Compound, Space group, System, Functional, Remark, Result
orthorhombic WGeO4, "Pnna, no. 52", "+2% biaxial strain in (001), no Poisson relaxation", PBEsol, -, strain energy Es 6.070 meV/atom; mean biaxial stress (tension positive) 3.900 GPa
trigonal BaSr2Ti3O9, "P-3m1, no. 164", uniaxial strain ε = +1.6% along [11-20], rigid-ion Morse (force field), -, "strain energy Es 2.329 meV/atom; σ (uniaxial, tension positive) 3.762 GPa"
RbYO2, R-3m, +3.38% shear strain between [11-20] and [1-100], PBEsol, -, strain energy Es 4.130 meV/atom; shear component of the stress tensor 2.336 GPa
rhombohedral ScZnGaO4, "R3m, no. 160", -1.2% biaxial strain parallel to (0001), PBEsol, -, strain energy Es 3.326 meV/atom; mean biaxial stress (tension positive) -3.777 GPa
TaAsP, P2/c, +0.8% uniaxial strain along [010], PBEsol, -, "strain energy Es 0.639 meV/atom; σ (uniaxial, tension positive) 1.777 GPa"
B4SbAsP2, Pm, +1.5% shear strain between [010] and [001], PBEsol, -, strain energy Es 0.953 meV/atom; shear component of the stress tensor 1.534 GPa
Tl2SnCl6, Fm-3m, +1.5% biaxial strain in the (001) plane, LDA, -, strain energy Es 0.758 meV/atom; mean biaxial stress (tension positive) 0.483 GPa
orthorhombic KNbS3, "Amm2, no. 38", uniaxial strain ε = -1.2% along [001], PET-OMAD-S (machine-learned potential), -, "strain energy Es 0.412 meV/atom; σ (uniaxial, tension positive) -0.476 GPa"
hexagonal Ru9Ni, "P-6m2, no. 187", "-3.6% biaxial strain in (0001), no Poisson relaxation", GFN1-xTB (tight binding), -, strain energy Es 61.89 meV/atom; mean biaxial stress (tension positive) -22.64 GPa
rutile tungsten(IV) oxide, "P42/mnm, no. 136", "+1% biaxial strain in (100), no Poisson relaxation", r2SCAN, doubtful, strain energy Es 4.210 meV/atom
tetragonal caesium uranate, "I4/mmm, no. 139", +1.5% biaxial strain parallel to (001), PBEsol, -, strain energy Es 4.071 meV/atom; mean biaxial stress (tension positive) 2.107 GPa
trigonal Be4Zn2Se5Te, "P3m1, no. 156", "+1% biaxial strain in (0001), no Poisson relaxation", PBEsol, -, strain energy Es 1.876 meV/atom; mean biaxial stress (tension positive) 1.596 GPa
orthorhombic CoNi3Al4, "Pmmm, no. 47", +2% biaxial strain parallel to (100), MEAM (force field), -, strain energy Es 5.232 meV/atom; mean biaxial stress (tension positive) 2.945 GPa
trigonal In6N5As, "P31m, no. 157", uniaxial strain ε = -0.8% along [11-20], r2SCAN, -, "strain energy Es 0.481 meV/atom; σ (uniaxial, tension positive) -1.026 GPa"
SnInBiTe4, -, "sheet, +3% uniaxial strain along a shortest lattice vector", r2SCAN+D3(BJ), -, "strain energy Es -1.472 meV/atom; σ2D (uniaxial, tensile positive) 0.865 N/m"
rhombohedral TcCuF6, "R-3, no. 148", +1.5% biaxial strain parallel to (0001), SevenNet-0 (machine-learned potential), -, strain energy Es 0.345 meV/atom; mean biaxial stress (tension positive) 0.254 GPa
NbAs, I41md, -2.25% uniaxial strain along [110], LAK, -, "strain energy Es 9.448 meV/atom; σ (uniaxial, tension positive) -7.357 GPa"
orthorhombic Zn4SSe3, "Amm2, no. 38", "uniaxial [010] strain of -1.5%, laterally clamped", PET-OMat-S (machine-learned potential), -, "strain energy Es 1.673 meV/atom; σ (uniaxial, tension positive) -1.607 GPa"
tetragonal Mn2FeCoC4, "I-4, no. 82", uniaxial strain ε = -3.6% along [001], HSE06, doubtful, "strain energy Es 4.420 meV/atom; σ (uniaxial, tension positive) -3.785 GPa"
cubic Ba2SnTiO6, "Fm-3m, no. 225", uniaxial strain ε = -1.5% along [110], r2SCAN, -, "strain energy Es 2.804 meV/atom; σ (uniaxial, tension positive) -4.191 GPa"
monoclinic elemental sulfur, "P21/c, no. 14", +1% biaxial strain parallel to (010), rev-vdW-DF2, -, strain energy Es 0.037 meV/atom; mean biaxial stress (tension positive) 0.178 GPa
NpSi2, C2/c, "+3.6% uniaxial strain along [010], other dimensions held", MACE-MPA-0 (machine-learned potential), -, "strain energy Es 14.14 meV/atom; σ (uniaxial, tension positive) 6.528 GPa"
L12 Fe3Ge, -, +3% biaxial strain parallel to (001), MACE-MPA-0 (machine-learned potential), -, strain energy Es 6.051 meV/atom; mean biaxial stress (tension positive) 1.888 GPa
alpha-V2O5, Pmmn, +1.5% shear strain between [010] and [001], r2SCAN, -, strain energy Es 0.353 meV/atom; shear component of the stress tensor 0.599 GPa
orthorhombic TaTiRu2, "Pmma, no. 51", +1.5% biaxial strain parallel to (010), PET-MAD-S 1.6 (machine-learned potential), -, strain energy Es 6.469 meV/atom; mean biaxial stress (tension positive) 4.372 GPa
WO3, P4/nmm, +2.25% shear strain between [001] and [100], optB86b-vdW, -, strain energy Es 1.323 meV/atom; shear component of the stress tensor 1.325 GPa
monoclinic TaNbI6Br2, "C2, no. 5", uniaxial strain ε = +0.75% along [010], r2SCAN+D3(BJ), -, "strain energy Es 0.414 meV/atom; σ (uniaxial, tension positive) 0.505 GPa"
trigonal Hg3Zn5S6Se2, "P3m1, no. 156", "+1.6% biaxial strain in (0001), no Poisson relaxation", r2SCAN, -, strain energy Es 4.660 meV/atom; mean biaxial stress (tension positive) 2.090 GPa
tetragonal MgCd2Hg2Se5, "I-4m2, no. 119", -0.8% biaxial strain parallel to (001), PET-OMAD-S (machine-learned potential), -, strain energy Es 0.415 meV/atom; mean biaxial stress (tension positive) -0.300 GPa
tetragonal GeSiC, "I-4m2, no. 119", +3% biaxial strain parallel to (001), GFN1-xTB (tight binding), -, strain energy Es 17.84 meV/atom; mean biaxial stress (tension positive) 6.237 GPa
tetragonal Sc3Ni2Ag, "P4/mmm, no. 123", "+2.4% biaxial strain in (100), no Poisson relaxation", PET-OMAD-S (machine-learned potential), -, strain energy Es 12.54 meV/atom; mean biaxial stress (tension positive) 4.827 GPa
diantimony trisulfide, -, "isolated sheet, uniaxially strained by +1.6% along a shortest lattice vector, transverse dimensions unchanged", r2SCAN, -, "strain energy Es 1.393 meV/atom; σ2D (uniaxial, tensile positive) 0.689 N/m"